| compound | symmetry | system | method | remark | result |
|---|---|---|---|---|---|
| NiAl | Pm-3m, No. 221 | Ge randomly substituted for Al, 24% of Al sites, equivalent to 11.8 per 100 total lattice sites, no thermal vibrations, isotropic average | LDA + Kubo-Greenwood on PBEsol geometries | - | residual resistivity 6.9 μΩ cm; residual resistivity per defect concentration 0.59 μΩ cm per % of sites |
| Ta | Im-3m, No. 229 | Ag randomly substituted for Ta, concentration of 6.0 per 100 host sites, no thermal vibrations, isotropic average | r²SCAN + Kubo-Greenwood on PBEsol geometries | - | residual resistivity 29.4 μΩ cm; residual resistivity per defect concentration 4.9 μΩ cm per % of sites |
| amorphous-phase Ni$_{36}$Al$_{24}$O$_{40}$ | - | melt-quench structure, FM start, frozen ions, spin-up and spin-down conductivities added | r²SCAN + Kubo-Greenwood on PBEsol geometries | the same calculation in PBEsol missed its lab check on glasses; the cells have too few levels near the Fermi level for a sure extrapolation; spin mixing could raise it; the true value may be far higher, owing to localization; its elements have begun to separate, so it may depend on the cell's size; one sample has a void; this functional tends to overestimate metals' moments; a learned potential made the glass | residual resistivity 705 μΩ cm |
| Cu | Fm-3m, No. 225 | Ga randomly substituted for Cu, concentration of 12.0 per 100 host sites, no thermal vibrations, isotropic average | r²SCAN + Kubo-Greenwood on PBEsol geometries | - | residual resistivity 9.2 μΩ cm; residual resistivity per defect concentration 0.77 μΩ cm per % of sites |
| CuAl$_{2}$ | I4/mcm, No. 140 | Ni randomly substituted for Cu, 19% of Cu sites, equivalent to 6.2 per 100 total lattice sites, no thermal vibrations, isotropic average | LDA + Kubo-Greenwood on PBEsol geometries | the extrapolation to zero broadening is over 20% unsure; may be somewhat high, as the method gives the perfect crystal a resistivity too | residual resistivity 3.7 μΩ cm; residual resistivity per defect concentration 0.60 μΩ cm per % of sites |
| amorphous-phase Ru$_{48}$Al$_{12}$C$_{40}$ | - | prepared by melt quenching, static atoms | r²SCAN + Kubo-Greenwood on PBEsol geometries | this method missed its lab check on glasses; some light atoms bonded to each other; a learned potential made the glass | residual resistivity 258 μΩ cm |
| TiN | Fm-3m, No. 225 | Ru randomly substituted for Ti, 6% of Ti sites, equivalent to 2.9 per 100 total lattice sites, no thermal vibrations, isotropic average | r²SCAN + Kubo-Greenwood on PBEsol geometries | - | residual resistivity 35.2 μΩ cm; residual resistivity per defect concentration 12 μΩ cm per % of sites |
| TiSi$_{2}$ | Fddd, No. 70 | Zr randomly substituted for Ti, 36% of Ti sites, equivalent to 11.9 per 100 total lattice sites, no thermal vibrations, isotropic average | r²SCAN + Kubo-Greenwood on PBEsol geometries | the extrapolation to zero broadening is over 20% unsure; may be somewhat high, as the method gives the perfect crystal a resistivity too | residual resistivity 4.4 μΩ cm; residual resistivity per defect concentration 0.37 μΩ cm per % of sites |
| Ir | Fm-3m, No. 225 | Zn randomly substituted for Ir, concentration of 12.0 per 100 host sites, no thermal vibrations, isotropic average | r²SCAN + Kubo-Greenwood on PBEsol geometries | - | residual resistivity 50.3 μΩ cm; residual resistivity per defect concentration 4.2 μΩ cm per % of sites |
| Co$_{2}$Si | Pnma, No. 62 | Co randomly substituted for Si, Mott two-current model, 12.0 in every 100 lattice sites, equivalent to 36% of Si sites, spins initialized ferromagnetically, lattice vibrations neglected, direction-averaged | LDA + Kubo-Greenwood on PBEsol geometries | may be somewhat high, as the method gives the perfect crystal a resistivity too; spin mixing could raise it; unreliable and perhaps mostly an artifact, as the method gives even the perfect crystal a sizable resistivity; the host has few or slow carriers, so it may be off severalfold; functionals differ widely on it; any ferromagnetism of this host is weak, and may not be real | residual resistivity 93.0 μΩ cm; residual resistivity per defect concentration 7.8 μΩ cm per % of sites |
| Al | Fm-3m, No. 225 | Mo randomly substituted for Al, concentration of 5.8 per 100 host sites, no thermal vibrations, isotropic average | LDA + Kubo-Greenwood on PBEsol geometries | - | residual resistivity 45.1 μΩ cm; residual resistivity per defect concentration 7.8 μΩ cm per % of sites |
| CoSi$_{2}$ | Fm-3m, No. 225 | random vacancies on the Si sublattice, Mott two-current model, 12.1 in every 100 lattice sites, equivalent to 18% of Si sites, spins initialized ferromagnetically, lattice vibrations neglected, direction-averaged | PBEsol + Kubo-Greenwood | spin mixing could raise it; the true value may be far higher, owing to localization; the lattice partly rebuilt itself on relaxing; a cell changed shape, which a film might not allow; not fully relaxed | residual resistivity 267 μΩ cm; residual resistivity per defect concentration 22 μΩ cm per % of sites |
| CoSi | P2$_{1}$3, No. 198 | O atoms dispersed at random in the lattice interstices, 12.0 per 100 host sites, ferromagnetic initial configuration, static lattice, directionally averaged, two-current model | r²SCAN + Kubo-Greenwood on PBEsol geometries | not checked against measurements; spin mixing could raise it; unreliable and perhaps mostly an artifact, as the method gives even the perfect crystal a sizable resistivity; the host has few or slow carriers, so it may be off severalfold; functionals differ widely on it; some moments ended antiparallel, which may not be the lowest order; a cell changed shape, which a film might not allow; not fully relaxed; this functional tends to overestimate metals' moments | residual resistivity 522 μΩ cm; residual resistivity per defect concentration 44 μΩ cm per % of sites |
| Al3Sc | Pm-3m | randomly placed Nb atoms on Sc sites, 12.0 per 100 lattice sites, or 48% of the Sc sites, atoms at rest, averaged over directions | LDA + Kubo-Greenwood on PBEsol geometries | - | residual resistivity 42.0 μΩ cm; residual resistivity per defect concentration 3.5 μΩ cm per % of sites |
| Ru$_{2}$Al$_{3}$ | I4/mmm, No. 139 | C atoms dispersed at random in the lattice interstices, concentration of 6.0 per 100 host sites, no thermal vibrations, isotropic average | PBEsol + Kubo-Greenwood | not checked against measurements | residual resistivity 180 μΩ cm; residual resistivity per defect concentration 30 μΩ cm per % of sites |
| ZrN | Fm-3m | randomly placed Cu atoms on Zr sites, 2.9 per 100 lattice sites, or 6% of the Zr sites, atoms at rest, averaged over directions | LDA + Kubo-Greenwood on PBEsol geometries | - | residual resistivity 15.0 μΩ cm; residual resistivity per defect concentration 5.2 μΩ cm per % of sites |
| Mo$_{3}$Al | Pm-3n, No. 223 | O atoms dispersed at random in the lattice interstices, concentration of 3.1 per 100 host sites, no thermal vibrations, isotropic average | r²SCAN + Kubo-Greenwood on PBEsol geometries | not checked against measurements | residual resistivity 66.9 μΩ cm; residual resistivity per defect concentration 21 μΩ cm per % of sites |
| Ru | P6$_{3}$/mmc, No. 194 | Ag randomly substituted for Ru, concentration of 6.2 per 100 host sites, no thermal vibrations, isotropic average | PBEsol + Kubo-Greenwood | - | residual resistivity 25.2 μΩ cm; residual resistivity per defect concentration 4.0 μΩ cm per % of sites |
| FeSi$_{2}$ | P4/mmm, No. 123 | Si randomly substituted for Fe, Mott two-current model, 6.2 in every 100 lattice sites, equivalent to 19% of Fe sites, spins initialized ferromagnetically, lattice vibrations neglected, direction-averaged | PBEsol + Kubo-Greenwood | spin mixing could raise it; the true value may be far higher, owing to localization; the host has few or slow carriers, so it may be off severalfold; a cell changed shape, which a film might not allow | residual resistivity 276 μΩ cm; residual resistivity per defect concentration 44 μΩ cm per % of sites |
| amorphous-phase Ru$_{54}$Al$_{36}$O$_{10}$ | - | prepared by melt quenching, static atoms | LDA + Kubo-Greenwood on PBEsol geometries | the same calculation in r2SCAN missed its lab check on glasses; its elements have begun to separate, so it may depend on the cell's size; a learned potential made the glass | residual resistivity 197 μΩ cm |
| Rh | Fm-3m, No. 225 | Sb randomly substituted for Rh, concentration of 12.0 per 100 host sites, no thermal vibrations, isotropic average | PBEsol + Kubo-Greenwood | - | residual resistivity 47.0 μΩ cm; residual resistivity per defect concentration 3.9 μΩ cm per % of sites |
| amorphous Ru50Ta50 | - | melt-quenched, atoms at rest | r²SCAN + Kubo-Greenwood on PBEsol geometries | this method missed its lab check on glasses; a learned potential made the glass | residual resistivity 151 μΩ cm |
| Al$_{3}$Ti | I4/mmm, No. 139 | Ti randomly substituted for Al, D0_22, concentration 6.2/100 of all sites, i.e. 8% of the Al sublattice, initialized ferromagnetically, frozen ions, orientationally averaged, spin-up and spin-down conductivities added | LDA + Kubo-Greenwood on PBEsol geometries | spin mixing could raise it; relaxed without spin | residual resistivity 141 μΩ cm; residual resistivity per defect concentration 23 μΩ cm per % of sites |
| CoAl | Pm-3m, No. 221 | random vacancies on the Al sublattice, Mott two-current model, 2.8 in every 100 lattice sites, equivalent to 6% of Al sites, spins initialized ferromagnetically, lattice vibrations neglected, direction-averaged | PBEsol + Kubo-Greenwood | the extrapolation to zero broadening is over 20% unsure; spin mixing could raise it | residual resistivity 30.1 μΩ cm; residual resistivity per defect concentration 11 μΩ cm per % of sites |
| RhSi | Pnma | randomly placed Si vacancies, 12.0 per 100 lattice sites, or 24% of the Si sites, atoms at rest, averaged over directions | r²SCAN + Kubo-Greenwood on PBEsol geometries | the lattice partly rebuilt itself on relaxing; a cell changed shape, which a film might not allow; not fully relaxed | residual resistivity 173 μΩ cm; residual resistivity per defect concentration 14 μΩ cm per % of sites |
| Ni$_{2}$Al$_{3}$ | P-3m1, No. 164 | O atoms dispersed at random in the lattice interstices, 6.0 per 100 lattice sites, begun near sites of Ni, with those atoms pushed between the sites instead, atoms at rest, averaged over directions | PBEsol + Kubo-Greenwood | not checked against measurements; not fully relaxed | residual resistivity 105 μΩ cm; residual resistivity per defect concentration 18 μΩ cm per % of sites |